Relaxed structures from a DFT study of these cases:
- As on Ga's site with added H near the interface of Al2O3 on cation-terminated In0.5Ga0.5As(001)
- As on Ga's site near the interface of Al2O3 on cation-terminated In0.5Ga0.5As(001)

They can include metastable forms and reference structures, such as a clean host or a free molecule. Learned potentials proposed many of the starting structures, and made any amorphous part.

A periodic cell (Al58As49Ga27H3In28O98, charge -1), relaxed in r2SCAN:
263
Lattice="11.849 0 0 0 11.7451 0 0.4268 0.5867 31.418" pbc="T T T"
In 6.527 5.631 0.013
In 0.464 0.106 0.065
Ga 9.101 3.125 0.084
O 7.917 10.626 0.11
Ga 2.674 3.317 0.232
In 11.448 6.614 0.265
In 6.154 0.069 0.447
Ga 8.994 9.291 0.838
Ga 2.928 9.173 0.855
As 4.386 4.749 1.501
As 10.278 4.693 1.612
As 7.658 1.817 1.657
As 7.526 7.502 1.695
As 1.671 1.68 1.801
As 1.567 7.472 1.821
As 10.565 10.777 1.895
As 4.441 10.638 1.989
In 0.055 3.222 3.13
In 5.918 3.271 3.074
Ga 8.881 6.066 3.137
Ga 9.028 0.362 3.23
Ga 3.117 6.086 3.195
In 6.012 8.975 3.285
In 0.105 9.111 3.326
Ga 2.993 0.348 3.355
As 1.699 4.642 4.637
As 7.521 4.693 4.616
As 10.326 7.474 4.57
As 7.648 10.54 4.63
As 4.413 1.806 4.674
As 10.308 1.856 4.712
As 4.346 7.603 4.73
As 1.708 10.56 4.785
Ga 8.988 8.936 6.002
In 6.016 0.304 6.092
Ga 8.924 3.332 6.117
In 0.114 6.13 6.136
In 11.91 0.338 6.163
Ga 3.033 3.214 6.174
In 5.984 6.135 6.172
Ga 3.055 9.105 6.242
As 10.448 10.289 7.408
As 7.545 1.885 7.482
As 4.398 4.669 7.648
As 10.358 4.684 7.628
As 7.598 7.623 7.609
As 4.466 10.569 7.647
As 1.66 1.772 7.67
As 1.684 7.604 7.652
As 8.454 11.353 8.475
Ga 3.059 0.28 9.087
In 6.045 3.24 9.112
Ga 3.031 6.116 9.094
Ga 8.986 6.159 9.067
In 11.873 3.185 9.207
In 5.964 9.016 9.159
In 11.947 9.053 9.157
H 9.369 0.491 9.336
As 4.449 1.74 10.56
As 1.683 4.689 10.572
As 7.651 4.722 10.585
As 4.367 7.543 10.597
As 10.351 7.566 10.606
As 1.651 10.608 10.575
As 10.288 1.781 10.682
As 7.576 10.337 10.718
In 6.116 0.318 12.024
Ga 3.067 3.229 12
Ga 3.003 9.075 11.978
In 11.921 0.362 12.087
Ga 9.087 3.318 12.081
In 11.975 6.136 12.106
In 6.061 6.166 12.086
Ga 8.994 8.967 12.136
As 4.424 10.533 13.352
As 1.708 1.832 13.516
As 7.671 1.853 13.498
As 4.439 4.663 13.501
As 10.351 10.499 13.512
As 10.39 4.714 13.644
As 1.682 7.669 13.569
As 7.666 7.548 13.665
Ga 3.107 0.276 14.759
Ga 9.01 0.305 14.885
Ga 3.076 6.138 14.934
In 6.001 9.161 14.895
In 5.996 3.196 15.015
In 11.966 3.225 15.119
In 11.821 9.012 15.085
Ga 9.034 6.079 15.158
As 1.632 10.719 16.22
As 4.519 1.484 16.347
As 7.478 10.784 16.311
As 4.514 7.586 16.386
As 10.386 1.593 16.504
As 1.796 4.731 16.499
As 7.651 4.535 16.574
As 10.399 7.473 16.732
Ga 2.917 9.072 17.415
Ga 8.773 9.143 17.511
Ga 3.089 2.928 17.625
In 6.431 6.466 17.795
In 0.441 0.5 18.02
Ga 8.9 2.833 18.013
O 1.55 8.018 18.166
In 6.104 0.415 18.273
In 0.506 6.207 18.3
O 7.394 8.185 18.401
O 1.641 2.14 18.586
O 7.876 1.505 18.934
O 4.357 3.35 18.947
H 9.682 3.699 19.039
O 2.829 10.045 19.1
O 8.761 10.193 19.14
O 3.393 6.04 19.516
O 4.354 0.72 19.606
Al 1.375 9.007 19.593
O 5.741 10.264 19.684
O 0.755 4.646 19.768
Al 4.606 4.859 19.783
O 6.094 5.854 19.797
Al 7.237 9.321 19.763
O 11.522 9.354 19.839
O 11.691 11.779 19.962
Al 1.181 2.977 20.066
Al 10.219 10.663 20.129
Al 4.064 10.807 20.146
O 11.824 6.982 20.486
Al 4.403 2.267 20.568
Al 8.047 1.491 20.746
O 11.5 2.52 20.819
O 6.306 2.22 20.9
Al 3.13 6.835 20.997
O 2.295 8.341 20.955
O 9.612 0.514 21.121
O 2.629 2.949 21.087
O 7.228 8.233 21.202
Al 0.496 5.533 21.252
Al 11.039 8.362 21.341
O 4.787 4.044 21.373
Al 6.231 6.735 21.361
O 9.628 9.572 21.428
O 8.598 3.116 21.502
Al 11.459 0.862 21.629
O 3.229 10.637 21.809
Al 10.329 3.301 21.937
Al 6.74 3.708 21.905
O 7.378 11.937 21.913
O 2.161 5.681 21.999
O 4.584 6.949 21.989
O 4.337 1.226 22.171
O 10.993 4.924 22.232
O 1.283 0.937 22.384
Al 3.105 4.093 22.431
O 6.961 5.457 22.358
O 9.925 7.409 22.471
Al 8.526 8.573 22.496
O 0.37 9.07 22.527
Al 2.189 9.268 22.474
Al 6.019 1.107 22.596
Al 9.014 11.501 22.8
Al 2.91 12.129 22.812
O 10.896 11.462 23.04
O 11.044 2.333 23.246
O 6.551 2.714 23.356
Al 10.31 6.043 23.484
O 1.638 3.758 23.602
O 2.912 8.113 23.637
O 4.191 4.76 23.696
O 8.576 9.98 23.674
Al 1.074 2.071 23.787
Al 3.835 6.57 23.799
O 7.634 7.7 23.831
Al 11.837 10.239 23.822
O 8.863 1.181 23.939
Al 7.303 6.001 24.044
O 1.818 10.344 24.079
O 8.982 5.187 24.237
O 6.197 0.47 24.364
O 2.829 1.299 24.354
O 11.783 6.37 24.435
Al 7.358 1.786 24.594
Al 1.212 5.115 24.722
O 5.31 6.818 24.73
Al 10.343 1.678 24.886
Al 8.198 8.947 25.095
Al 2.427 8.989 25.1
O 12.122 1.452 25.227
Al 5.071 4.653 25.236
O 6.83 4.794 25.247
O 2.657 5.95 25.248
O 11.044 9.558 25.235
O 6.375 9.549 25.383
O 9.497 7.569 25.554
Al 8.565 4.144 25.704
Al 11.427 7.773 25.704
O 10.263 3.357 25.774
Al 6.102 11.23 25.838
Al 3.724 1.464 25.877
Al 5.419 8.165 25.89
O 4.661 3.026 25.956
O 7.854 2.525 26.061
O 1.268 8.316 26.213
O 3.752 8.761 26.218
O 9.773 0.497 26.256
O 1.062 4.303 26.301
O 4.596 11.8 26.527
O 8.61 9.703 26.692
Al 10.305 10.508 26.694
Al 0.769 1.044 26.833
O 4.558 5.359 26.895
Al 2.646 5.105 27.013
O 11.164 6.561 27.046
O 2.423 1.488 27.115
Al 11.445 3.66 27.081
Al 9.4 6.649 27.054
O 6.594 7.472 27.073
O 12.123 11.171 27.056
O 6.971 12.051 27.19
O 8.748 5.039 27.251
Al 8.484 1.275 27.354
Al 2.621 8.091 27.596
Al 4.883 3.659 27.728
O 11.571 2.061 27.856
O 1.94 6.447 27.978
Al 7.646 8.835 28.03
Al 5.622 6.33 28.119
O 3.131 3.807 28.197
O 10.838 9.446 28.199
Al 5.439 12.095 28.345
Al 12.129 6.198 28.446
O 4.185 7.553 28.401
O 6.066 9.707 28.425
O 4.939 2.084 28.456
O 8.811 2.657 28.528
O 6.289 4.61 28.465
O 8.881 7.463 28.462
Al 12.23 10.406 28.613
Al 8.031 4.213 28.715
O 11.765 4.487 28.677
O 1.978 9.519 28.684
Al 3.105 1.95 28.753
O 9.263 12.04 28.793
O 3.734 11.895 29.134
Al 10.587 1.395 29.218
Al 5.208 8.562 29.422
Al 10.008 8.474 29.455
O 8.45 9.502 29.512
O 6.206 7.114 29.729
O 11.449 7.184 29.669
O 11.767 11.759 29.712
Al 3.039 10.472 29.759
Al 8.101 11.164 29.777
O 6.542 12.022 29.817
O 1.732 2.122 29.895
Al 0.652 3.526 30.012
O 8.333 4.744 30.424
O 10.905 2.662 30.551
O 4.193 9.376 30.575
H 4.133 3.243 30.677
O 1.508 4.655 31.038
O 10.482 8.825 31.167
O 2.15 10.778 31.24

A periodic cell (Al58As49Ga27H3In28O98, charge +1), relaxed in HSE06:
263
Lattice="11.849 0 0 0 11.7451 0 0.4268 0.5867 31.418" pbc="T T T"
Ga 9.098 3.079 0.034
In 6.517 5.598 0.002
In 0.526 0.075 0.061
O 7.905 10.563 0.111
Ga 2.669 3.267 0.221
In 11.441 6.566 0.256
In 6.18 0.031 0.438
Ga 2.953 9.127 0.826
Ga 8.988 9.235 0.824
As 4.42 4.682 1.52
As 10.296 4.617 1.594
As 7.674 1.78 1.653
As 7.553 7.411 1.732
As 1.728 1.63 1.838
As 1.584 7.421 1.794
As 10.58 10.739 1.869
As 4.489 10.582 1.968
In 0.074 3.173 3.11
In 5.957 3.223 3.083
Ga 8.909 5.937 3.149
Ga 9.05 0.331 3.202
Ga 3.14 6.042 3.167
In 6.034 8.923 3.26
In 0.133 9.072 3.272
Ga 3.116 0.311 3.359
As 10.367 7.39 4.505
As 1.728 4.584 4.618
As 7.676 10.494 4.614
As 10.329 1.804 4.725
As 7.55 4.577 4.708
As 4.382 7.554 4.715
As 1.787 10.504 4.709
As 4.538 1.754 4.755
Ga 8.992 8.833 5.895
In 0.159 0.286 6.038
In 0.149 6.085 6.089
In 6.112 0.187 6.178
Ga 3.064 3.177 6.159
Ga 8.984 3.223 6.219
In 6.007 6.109 6.165
Ga 3.082 9.054 6.198
As 10.701 10.047 7.12
As 1.647 1.74 7.636
As 4.409 4.656 7.638
As 10.349 4.72 7.634
As 1.736 7.537 7.614
As 7.61 7.636 7.587
As 4.422 10.568 7.644
As 7.564 1.796 7.767
H 9.734 10.844 7.973
Ga 3.03 0.297 9.096
In 11.918 3.245 9.108
Ga 3.091 6.135 9.095
Ga 8.97 6.199 9.08
In 0.157 8.97 9.088
In 6.048 9.14 9.083
In 5.952 3.279 9.203
As 8.996 0.477 9.306
As 1.602 10.602 10.533
As 4.339 1.793 10.6
As 1.636 4.762 10.577
As 7.576 4.798 10.588
As 4.427 7.658 10.562
As 10.309 7.659 10.58
As 7.542 10.701 10.652
As 10.285 1.945 10.772
Ga 2.982 3.299 12.031
Ga 2.975 9.109 11.967
In 11.904 0.295 12.108
In 5.952 0.431 12.129
In 6.003 6.243 12.111
In 11.911 6.222 12.101
Ga 8.965 9.144 12.054
Ga 8.893 3.434 12.165
As 4.343 10.564 13.391
As 1.604 1.887 13.505
As 4.39 4.72 13.503
As 10.295 10.56 13.544
As 7.584 1.901 13.555
As 10.349 4.774 13.624
As 1.647 7.713 13.556
As 7.626 7.689 13.582
Ga 3.028 0.34 14.782
Ga 8.962 0.373 14.937
In 5.957 9.217 14.92
Ga 3.032 6.185 14.953
In 5.922 3.28 15.067
In 11.902 3.293 15.146
Ga 8.998 6.19 15.121
In 11.797 9.052 15.095
As 1.58 10.761 16.24
As 7.437 10.824 16.333
As 4.483 1.519 16.351
As 4.488 7.623 16.388
As 10.352 1.66 16.523
As 7.622 4.626 16.544
As 1.758 4.765 16.51
As 10.384 7.515 16.72
Ga 2.89 9.108 17.426
Ga 8.748 9.17 17.522
Ga 3.061 2.953 17.655
In 6.393 6.508 17.824
In 0.399 0.544 18.038
Ga 8.849 2.885 18.037
O 1.522 8.053 18.164
In 6.086 0.437 18.31
In 0.521 6.233 18.351
O 7.367 8.219 18.4
O 1.608 2.168 18.591
O 7.848 1.539 18.938
O 4.34 3.366 18.953
H 9.608 3.794 19.042
O 2.831 10.06 19.101
O 8.757 10.206 19.137
O 3.37 6.043 19.525
O 4.35 0.736 19.599
Al 1.374 9.029 19.608
O 5.746 10.299 19.688
O 0.734 4.65 19.78
Al 4.584 4.866 19.807
O 6.067 5.867 19.795
Al 7.233 9.338 19.784
O 11.526 9.369 19.857
O 11.663 11.795 19.949
Al 1.167 2.985 20.09
Al 10.21 10.666 20.145
Al 4.061 10.824 20.159
O 11.812 6.978 20.469
Al 4.398 2.276 20.589
Al 8.038 1.497 20.764
O 11.483 2.524 20.825
O 6.298 2.226 20.907
Al 3.114 6.831 21.014
O 2.295 8.344 20.951
O 9.598 0.509 21.124
O 2.623 2.952 21.093
O 7.212 8.232 21.203
Al 0.474 5.535 21.267
Al 11.034 8.361 21.343
O 4.775 4.042 21.383
Al 6.221 6.732 21.371
O 9.61 9.55 21.409
O 8.593 3.114 21.509
Al 11.446 0.87 21.645
O 3.219 10.638 21.803
Al 6.738 3.702 21.921
O 7.373 11.944 21.922
Al 10.32 3.302 21.954
O 2.14 5.678 22.003
O 4.573 6.935 21.991
O 4.334 1.209 22.17
O 10.979 4.926 22.247
O 1.279 0.94 22.385
Al 3.09 4.098 22.441
O 6.953 5.452 22.36
O 9.927 7.405 22.468
Al 8.524 8.561 22.496
O 0.372 9.056 22.524
Al 2.188 9.263 22.476
Al 6.013 1.101 22.613
Al 9.011 11.497 22.806
Al 2.901 12.123 22.816
O 10.897 11.441 23.018
O 11.039 2.319 23.247
O 6.552 2.7 23.362
Al 10.297 6.051 23.505
O 1.633 3.754 23.607
O 2.915 8.104 23.628
O 4.183 4.757 23.701
O 8.582 9.968 23.665
Al 1.071 2.068 23.79
Al 3.84 6.565 23.812
O 7.641 7.692 23.832
Al 11.838 10.226 23.813
O 8.874 1.163 23.95
Al 7.288 5.998 24.052
O 1.821 10.33 24.067
O 8.971 5.185 24.246
O 6.204 0.463 24.376
O 2.827 1.285 24.36
O 11.784 6.367 24.438
Al 7.369 1.773 24.594
Al 1.212 5.117 24.725
O 5.324 6.818 24.724
Al 10.34 1.68 24.906
Al 8.213 8.941 25.092
Al 2.432 8.977 25.09
O 12.12 1.459 25.23
Al 5.067 4.631 25.236
O 6.822 4.779 25.243
O 2.658 5.947 25.248
O 11.058 9.554 25.234
O 6.395 9.548 25.397
O 9.513 7.561 25.543
Al 8.562 4.14 25.709
Al 11.437 7.77 25.703
O 10.267 3.356 25.788
Al 3.729 1.453 25.88
Al 5.434 8.162 25.889
Al 6.121 11.228 25.855
O 4.653 3.016 25.964
O 7.869 2.516 26.051
O 1.28 8.311 26.21
O 3.762 8.754 26.202
O 9.785 0.498 26.278
O 1.065 4.305 26.303
O 4.62 11.808 26.544
O 8.634 9.693 26.687
Al 10.32 10.503 26.691
Al 0.778 1.04 26.826
O 4.554 5.347 26.889
Al 2.649 5.097 27.009
Al 9.407 6.644 27.043
O 11.17 6.559 27.044
O 2.431 1.471 27.12
Al 11.456 3.652 27.084
O 6.605 7.464 27.074
O 12.128 11.171 27.054
O 8.738 5.044 27.249
O 6.989 12.049 27.208
Al 8.495 1.288 27.371
Al 2.639 8.082 27.578
Al 4.875 3.658 27.728
O 11.596 2.056 27.87
O 1.955 6.444 27.975
Al 7.674 8.827 28.023
Al 5.624 6.323 28.106
O 3.126 3.799 28.201
O 10.866 9.437 28.198
Al 5.456 12.118 28.347
Al 12.144 6.19 28.431
O 4.204 7.551 28.382
O 6.111 9.691 28.444
O 4.942 2.094 28.472
O 8.759 2.667 28.529
O 6.273 4.615 28.467
O 8.898 7.454 28.457
Al 0.415 10.385 28.592
Al 3.116 1.94 28.749
Al 8.01 4.218 28.705
O 11.781 4.48 28.68
O 2.008 9.514 28.668
O 9.285 12.056 28.825
O 3.757 11.894 29.14
Al 10.655 1.338 29.226
Al 5.233 8.545 29.407
Al 10.032 8.457 29.442
O 8.491 9.496 29.5
O 6.199 7.087 29.741
O 11.479 7.168 29.668
Al 3.071 10.46 29.741
O 11.82 11.726 29.719
Al 8.11 11.148 29.763
O 6.559 12.023 29.823
O 1.755 2.106 29.919
Al 0.661 3.506 30.001
O 8.317 4.726 30.432
O 10.915 2.632 30.539
O 4.215 9.356 30.56
H 4.16 3.225 30.681
O 1.501 4.606 31.069
O 10.473 8.758 31.178
O 2.189 10.752 31.235

A periodic cell (Al58As49Ga27H3In28O98, net moment 1 μB), relaxed in HSE06:
263
Lattice="11.849 0 0 0 11.7451 0 0.4268 0.5867 31.418" pbc="T T T"
In 6.513 5.635 0.017
In 0.506 0.102 0.07
Ga 9.093 3.13 0.065
O 7.903 10.606 0.108
Ga 2.672 3.306 0.226
In 11.435 6.611 0.263
In 6.166 0.056 0.448
Ga 2.938 9.162 0.84
Ga 8.986 9.281 0.825
As 4.404 4.727 1.519
As 10.281 4.698 1.631
As 7.664 1.811 1.654
As 7.539 7.48 1.721
As 1.704 1.671 1.825
As 1.563 7.466 1.817
As 10.574 10.77 1.88
As 4.466 10.618 1.99
In 0.068 3.222 3.113
In 5.95 3.265 3.077
Ga 9.045 0.368 3.213
Ga 3.124 6.079 3.184
Ga 8.914 6.086 3.186
In 6.018 8.952 3.286
In 0.114 9.114 3.313
Ga 3.063 0.352 3.367
As 1.709 4.63 4.633
As 7.535 4.683 4.644
As 10.334 7.545 4.641
As 7.659 10.53 4.618
As 4.498 1.797 4.723
As 10.337 1.838 4.707
As 4.361 7.581 4.736
As 1.762 10.534 4.753
In 6.032 0.192 6.128
In 0.125 0.302 6.095
Ga 8.951 3.309 6.111
In 0.125 6.125 6.117
Ga 8.949 9.001 6.09
Ga 3.059 3.21 6.165
In 5.999 6.136 6.183
Ga 3.067 9.079 6.242
As 7.512 1.879 7.527
As 10.439 10.42 7.464
As 1.681 1.754 7.637
As 4.406 4.672 7.65
As 10.354 4.694 7.621
As 1.667 7.601 7.649
As 7.579 7.631 7.638
As 4.46 10.533 7.682
H 10.302 1.539 7.831
As 9.359 0.674 8.706
Ga 3.058 0.283 9.09
In 0.142 3.284 9.126
Ga 3.07 6.165 9.101
Ga 8.989 6.171 9.071
In 11.907 9.039 9.141
In 5.965 3.232 9.182
In 6.078 9.129 9.216
As 1.652 10.561 10.546
As 7.741 10.597 10.545
As 4.419 1.702 10.61
As 1.71 4.746 10.598
As 7.612 4.726 10.567
As 4.432 7.601 10.579
As 10.314 7.586 10.614
As 10.431 1.875 10.701
Ga 3.04 3.219 12.017
Ga 8.873 9.046 12.043
Ga 3.002 9.05 11.984
In 6.1 11.961 12.011
Ga 8.937 3.289 12.088
In 6.028 6.164 12.097
In 11.934 6.156 12.105
In 11.926 11.958 12.114
As 4.387 10.518 13.373
As 1.637 1.82 13.494
As 7.598 1.802 13.505
As 4.413 4.656 13.504
As 10.284 10.466 13.515
As 10.36 4.672 13.586
As 7.636 7.574 13.623
As 1.656 7.66 13.567
Ga 3.066 0.28 14.766
Ga 8.989 0.304 14.901
Ga 3.049 6.129 14.943
In 5.972 9.148 14.906
In 5.962 3.196 15.023
In 11.927 3.226 15.118
Ga 9.009 6.077 15.108
In 11.8 9.011 15.081
As 1.597 10.714 16.229
As 4.497 1.478 16.348
As 7.453 10.769 16.315
As 4.495 7.571 16.39
As 10.364 1.601 16.504
As 7.629 4.546 16.547
As 1.763 4.717 16.498
As 10.387 7.452 16.701
Ga 2.897 9.062 17.42
Ga 8.756 9.118 17.508
Ga 3.071 2.92 17.643
In 6.41 6.456 17.805
In 0.415 0.511 18.02
Ga 8.864 2.831 18.017
O 1.53 8.01 18.167
In 6.093 0.397 18.284
In 0.497 6.201 18.311
O 7.377 8.169 18.396
O 1.62 2.137 18.593
O 7.848 1.5 18.937
O 4.342 3.342 18.955
H 9.639 3.718 19.033
O 2.835 10.025 19.097
O 8.763 10.164 19.129
O 3.385 6.027 19.524
O 4.361 0.709 19.605
Al 1.375 8.993 19.601
O 5.747 10.262 19.68
O 0.736 4.636 19.768
Al 4.591 4.845 19.8
O 6.079 5.839 19.793
Al 7.234 9.303 19.763
O 11.531 9.353 19.854
O 11.662 11.778 19.941
Al 1.172 2.971 20.079
Al 10.211 10.646 20.132
Al 4.063 10.797 20.149
O 11.814 6.97 20.473
Al 4.401 2.256 20.581
Al 8.037 1.484 20.755
O 11.492 2.51 20.827
O 6.3 2.217 20.907
Al 3.121 6.818 21.005
O 2.295 8.328 20.955
O 9.598 0.496 21.117
O 2.623 2.942 21.093
O 7.219 8.214 21.197
Al 0.482 5.524 21.252
Al 11.037 8.35 21.342
O 4.778 4.03 21.384
Al 6.224 6.717 21.36
O 9.618 9.542 21.412
O 8.596 3.104 21.503
Al 11.451 0.849 21.624
O 3.219 10.63 21.8
Al 10.324 3.29 21.946
Al 6.739 3.695 21.914
O 7.375 11.941 21.927
O 2.145 5.668 21.997
O 4.579 6.932 21.987
O 4.336 1.205 22.175
O 10.985 4.916 22.236
O 1.276 0.932 22.385
Al 3.096 4.09 22.437
O 6.959 5.445 22.357
O 9.926 7.397 22.47
Al 8.524 8.556 22.492
O 0.372 9.051 22.527
Al 2.188 9.258 22.47
Al 6.016 1.101 22.611
Al 9.014 11.497 22.802
Al 2.901 12.118 22.816
O 10.899 11.441 23.014
O 11.039 2.329 23.256
O 6.556 2.701 23.36
Al 10.307 6.038 23.492
O 1.636 3.752 23.609
O 2.915 8.105 23.628
O 4.184 4.762 23.698
O 8.581 9.967 23.661
Al 1.064 2.068 23.784
Al 3.838 6.567 23.801
O 7.634 7.694 23.832
Al 11.838 10.227 23.81
O 8.878 1.163 23.951
Al 7.304 5.995 24.043
O 1.821 10.332 24.063
O 8.978 5.187 24.245
O 6.207 0.467 24.379
O 2.825 1.287 24.358
O 11.781 6.365 24.439
Al 7.373 1.776 24.591
Al 1.213 5.114 24.723
O 5.309 6.819 24.733
Al 10.339 1.691 24.908
Al 8.206 8.947 25.09
Al 2.429 8.979 25.088
O 12.118 1.466 25.233
Al 5.064 4.662 25.24
O 6.823 4.793 25.244
O 2.657 5.948 25.247
O 11.055 9.563 25.234
O 6.385 9.556 25.396
O 9.505 7.574 25.549
Al 8.56 4.15 25.715
Al 11.43 7.776 25.7
O 10.264 3.369 25.793
Al 3.724 1.472 25.879
Al 5.425 8.169 25.89
Al 6.116 11.238 25.86
O 7.867 2.525 26.048
O 4.646 3.04 25.964
O 1.274 8.318 26.207
O 3.755 8.765 26.205
O 9.781 0.511 26.281
O 1.06 4.316 26.305
O 4.615 11.826 26.544
O 8.624 9.709 26.683
Al 10.316 10.516 26.689
Al 0.772 1.057 26.832
O 4.551 5.369 26.898
Al 2.643 5.114 27.01
O 11.162 6.575 27.049
O 2.425 1.492 27.119
Al 11.451 3.67 27.09
Al 9.4 6.662 27.05
O 6.595 7.481 27.079
O 12.125 11.186 27.056
O 6.984 12.063 27.212
O 8.733 5.061 27.253
Al 8.49 1.304 27.372
Al 2.629 8.101 27.584
Al 4.87 3.678 27.73
O 11.586 2.074 27.872
O 1.946 6.461 27.976
Al 7.66 8.849 28.023
Al 5.616 6.343 28.118
O 3.121 3.818 28.2
O 10.853 9.461 28.2
Al 5.445 12.134 28.35
Al 12.136 6.211 28.44
O 4.191 7.571 28.393
O 6.092 9.71 28.439
O 4.934 2.112 28.471
O 8.758 2.689 28.526
O 6.269 4.633 28.472
O 8.888 7.478 28.46
Al 0.401 10.412 28.601
Al 8.007 4.24 28.716
O 11.775 4.501 28.682
O 1.995 9.534 28.673
Al 3.106 1.963 28.75
O 9.274 12.082 28.828
O 3.744 11.912 29.138
Al 10.637 1.375 29.235
Al 10.018 8.485 29.445
Al 5.22 8.568 29.414
O 8.474 9.524 29.497
O 6.192 7.113 29.746
O 11.468 7.195 29.671
Al 3.058 10.482 29.747
O 11.803 11.756 29.722
Al 8.098 11.177 29.766
O 6.542 12.041 29.828
O 1.742 2.129 29.912
Al 0.656 3.532 30.01
O 8.316 4.758 30.437
O 10.905 2.672 30.549
O 4.202 9.38 30.568
H 4.15 3.251 30.677
O 1.503 4.639 31.061
O 10.466 8.801 31.171
O 2.175 10.781 31.236
